First-principles data

HSE06 ΔSCF on r2SCAN geometries run on a-InGaZnO (In:Ga:Zn = 1:1:2), Zn atom (neighbours O at 1.92, 2.00 and 2.06 Å; H at 1.65 Å; nearest metal Zn at 2.81 Å; 1.65 Å from the defect) at an O vacancy holding one H (charge +1; as H on metal; the missing O was bonded to 1 In and 2 Zn; nearest metals Zn at 1.8 Å, In at 2.0 Å, Zn at 2.8 Å, Zn at 2.9 Å and Zn at 3.0 Å) (remark: not checked against measurements; a learned potential made the glass; without the cell's charged background, about 0.2 eV higher per unit of positive charge) finished: core-level Zn 2p binding-energy shift (relative to its element's mean in the defect-free film) = 0.41 eV
HSE06 ΔSCF on r2SCAN geometries run on amorphous In-Ga-Zn oxide (In:Ga:Zn = 2:1:1), Zn atom (neighbours O at 1.98, 2.00, 2.11, 2.14 and 2.24 Å; nearest metal Ga at 2.85 Å; 2.56 Å from the defect) at interstitial H (charge +1; as a hydroxyl; nearest metals Ga at 2.4 Å, In at 2.5 Å, Zn at 2.6 Å, In at 2.6 Å and Zn at 3.0 Å) (remark: not checked against measurements; a learned potential made the glass; without the cell's charged background, about 0.2 eV higher per unit of positive charge) finished: core-level Zn 2p binding-energy shift (relative to its element's mean in the defect-free film) = 0.13 eV
LAK ΔSCF on r2SCAN geometries run on InGaZnO4 with an amorphous structure, Zn atom (neighbours O at 1.92, 1.96, 2.11 and 2.20 Å; nearest metal Ga at 2.78 Å; 2.53 Å from the defect) at interstitial H (charge +1; as a hydroxyl; nearest metals Zn at 2.4 Å, Zn at 2.5 Å, Zn at 2.5 Å, In at 2.7 Å and Ga at 2.9 Å) (remark: not checked against measurements; a learned potential made the glass; without the cell's charged background, about 0.2 eV higher per unit of positive charge) finished: core-level Zn 2p binding-energy shift (relative to its element's mean in the defect-free film) = 0.43 eV
LAK ΔSCF on r2SCAN geometries run on amorphous In-Zn oxide (In:Zn = 1:1), Zn atom (neighbours O at 1.93, 1.95 and 2.06 Å; H at 1.71 Å; nearest metal Zn at 2.97 Å; 1.71 Å from the defect) at an O vacancy holding one H (charge -1; as H on metal; the missing O was bonded to 1 In and 3 Zn; nearest metals Zn at 1.8 Å, Zn at 2.1 Å, In at 2.2 Å, Zn at 2.4 Å and Zn at 3.3 Å) (remark: not checked against measurements; a learned potential made the glass; it may ionize in a larger cell; metals trap two of the electrons, and in HSE06 such forms are almost never as stable as charge +1; without the cell's charged background, about 0.2 eV higher per unit of positive charge) finished: core-level Zn 2p binding-energy shift (relative to its element's mean in the defect-free film) = 0.29 eV
LAK ΔSCF on r2SCAN geometries run on amorphous In-Zn oxide (In:Zn = 1:5), Zn atom (with a share of the trapped electrons; neighbours O at 1.95, 1.97 and 1.99 Å; nearest metal Zn at 2.63 Å; 2.49 Å from the defect) at interstitial H (charge -1; as a hydroxyl; nearest metals Zn at 2.4 Å, Zn at 2.5 Å, Zn at 2.5 Å, Zn at 2.6 Å and Zn at 2.7 Å) (remark: not checked against measurements; a learned potential made the glass; metals trap two of the electrons, and in HSE06 such forms are almost never as stable as charge +1; includes a lasting rearrangement of the glass; without the cell's charged background, about 0.2 eV higher per unit of positive charge) finished: core-level Zn 2p binding-energy shift (relative to its element's mean in the defect-free film) = 0.24 eV
PBEsol ΔSCF on HSE06 geometries run on amorphous InGaZnO4 with an amorphous HfO2 overlayer, Zn atom (bonded to 4 O at 1.92 to 1.98 Å; 6.3 Å into the amorphous InGaZnO4 from the interface) in a stack (remark: atoms' shifts narrowly missed their lab check; one small model of the interface) finished: core-level Zn 2p binding-energy shift (relative to the mean line inside the amorphous InGaZnO4) = -0.21 eV, initial-state part of the Zn 2p shift (relative to the mean line inside the amorphous InGaZnO4) = -0.08 eV, final-state (screening) part of the Zn 2p shift (relative to the mean line inside the amorphous InGaZnO4) = -0.13 eV
HSE06 ΔSCF on r2SCAN geometries run on amorphous Ga-Zn mixed oxide with a molar Ga-to-Zn ratio of 2:1, Zn atom (neighbours O at 1.90, 1.90 and 1.94 Å; nearest metal Zn at 2.97 Å; 2.58 Å from the defect) at an O vacancy (charge +2; the missing O was bonded to 2 Ga and 1 Zn; nearest metals Zn at 2.6 Å, Ga at 2.9 Å, Ga at 3.0 Å, Ga at 3.1 Å and Ga at 3.2 Å) (remark: not checked against measurements; a learned potential made the glass; without the cell's charged background, about 0.2 eV higher per unit of positive charge) finished: core-level Zn 2p binding-energy shift (relative to its element's mean in the defect-free film) = 0.53 eV
HSE06 ΔSCF on r2SCAN geometries run on a-InGaZnO (In:Ga:Zn = 2:2:1), Zn atom (neighbours O at 1.95, 1.96, 2.02 and 2.05 Å; nearest metal In at 3.05 Å), pristine, quenched model 8 (remark: not checked against measurements; a learned potential made the glass) finished: core-level Zn 2p binding-energy shift (relative to its element's mean in the defect-free film) = 0.44 eV
HSE06 ΔSCF on r2SCAN geometries run on amorphous Ga-Zn mixed oxide with a molar Ga-to-Zn ratio of 1:1, Zn atom (neighbours O at 1.94, 1.98 and 2.01 Å; H at 1.70 Å; nearest metal Ga at 2.81 Å; 1.7 Å from the defect) at an O vacancy holding two H (charge 0; as two H on metals; the missing O was bonded to 2 Ga and 1 Zn; nearest metals Ga at 1.8 Å, Zn at 1.9 Å, Ga at 2.2 Å, Zn at 3.2 Å and Ga at 3.2 Å) (remark: not checked against measurements; a learned potential made the glass) finished: core-level Zn 2p binding-energy shift (relative to its element's mean in the defect-free film) = 0.07 eV
HSE06 ΔSCF on r2SCAN geometries run on a-InGaZnO (In:Ga:Zn = 3:1:2), Zn atom (neighbours O at 1.92, 2.00, 2.10, 2.14 and 2.21 Å; nearest metal Ga at 2.97 Å), pristine, quenched model 1 (remark: not checked against measurements; a learned potential made the glass) finished: core-level Zn 2p binding-energy shift (relative to its element's mean in the defect-free film) = -0.39 eV
PBEsol ΔSCF on r2SCAN geometries run on wurtzite ZnO, vacancy–hydrogen defect pair (V_{Zn}–H_{i}), charge -1, atom: Zn with 4 O at 1.90 to 2.04 Å, 3.1 Å from the defect (remark: such values missed their lab check, which had only other elements) finished: core-level Zn 2p binding-energy shift (relative to the perfect crystal) = -0.62 eV
HSE06 ΔSCF on r2SCAN geometries run on amorphous In-Zn mixed oxide with a molar In-to-Zn ratio of 1:3, Zn atom (neighbours O at 1.94, 1.97, 1.99 and 2.09 Å; nearest metal Zn at 2.94 Å; 2.28 Å from the defect) at interstitial H (charge +1; as a hydroxyl; nearest metals Zn at 2.3 Å, Zn at 2.3 Å, Zn at 2.5 Å, Zn at 2.5 Å and In at 2.6 Å) (remark: not checked against measurements; a learned potential made the glass; without the cell's charged background, about 0.2 eV higher per unit of positive charge) finished: core-level Zn 2p binding-energy shift (relative to its element's mean in the defect-free film) = 0.39 eV
HSE06 ΔSCF on r2SCAN geometries run on a-InGaZnO (In:Ga:Zn = 1:2:1), Zn atom (neighbours O at 1.93, 1.99, 2.00 and 2.01 Å; nearest metal Ga at 3.03 Å), pristine, quenched model 1 (remark: not checked against measurements; a learned potential made the glass) finished: core-level Zn 2p binding-energy shift (relative to its element's mean in the defect-free film) = 0.09 eV
LAK ΔSCF on r2SCAN geometries run on a-InGaZnO (In:Ga:Zn = 1:3:6), Zn atom (neighbours O at 1.90, 1.90, 2.04 and 2.19 Å; nearest metal Ga at 2.82 Å; 2.99 Å from the defect) at interstitial H (charge +1; as a hydroxyl; nearest metals Zn at 2.5 Å, Zn at 2.5 Å, In at 2.7 Å, Ga at 2.9 Å and Zn at 3.0 Å) (remark: not checked against measurements; a learned potential made the glass; the structure isn't a minimum in HSE06; without the cell's charged background, about 0.2 eV higher per unit of positive charge) finished: core-level Zn 2p binding-energy shift (relative to its element's mean in the defect-free film) = 0.30 eV
r2SCAN ΔSCF run on a-InGaZnO (In:Ga:Zn = 1:1:4), Zn atom (neighbours O at 1.93, 1.94 and 2.12 Å; H at 1.64 Å; nearest metal Zn at 2.90 Å; 1.64 Å from the defect) at an O vacancy holding one H (charge +1; as H on metal; the missing O was bonded to 4 Zn; nearest metals Zn at 2.1 Å, Zn at 2.3 Å, Zn at 2.4 Å, Zn at 2.6 Å and Zn at 3.3 Å) (remark: not checked against measurements; a learned potential made the glass; includes a lasting rearrangement of the glass; without the cell's charged background, about 0.2 eV higher per unit of positive charge) finished: core-level Zn 2p binding-energy shift (relative to its element's mean in the defect-free film) = 0.38 eV
r2SCAN ΔSCF run on a-InGaZnO (In:Ga:Zn = 4:2:3), Zn atom (neighbours O at 1.94, 2.02, 2.03, 2.15 and 2.31 Å; nearest metal In at 2.94 Å; 2.32 Å from the defect) at interstitial H (charge +1; as a hydroxyl; nearest metals Zn at 2.3 Å, In at 2.4 Å, Ga at 2.5 Å, Zn at 2.7 Å and In at 3.0 Å) (remark: not checked against measurements; a learned potential made the glass; includes a lasting rearrangement of the glass; without the cell's charged background, about 0.2 eV higher per unit of positive charge) finished: core-level Zn 2p binding-energy shift (relative to its element's mean in the defect-free film) = 0.42 eV